Simulation summary

a-SiO2 (4.1 OH/nm²), reaction OctSH → C8H17S* + H* (by S-H scission, opening one of the surface's Si-O bonds; OctSH = 1-octanethiol), 2.90 nm² cell; r²SCAN+rVV10 (remark: one patch of a glass that a learned potential made; the slab has a lower form); partial charge of the reacting Si atom at the transition state from Bader analysis 3.25 e; partial charge of the reacting O atom at the transition state from Bader analysis -1.56 e; partial charge of the reacting S atom at the transition state from Bader analysis -0.57 e; partial charge of the reacting H atom at the transition state from Bader analysis 0.49 e